DFT results

| Formula | Space group | Theory | Calculated band gap [eV] |
|---|---|---|---|
| ferric arsenate | P3<sub>1</sub>21 | HSE06 | 4.5 |